DFT results

- ThIrC2 (Amm2): r2SCAN average volume per atom 14.8 Å^3/atom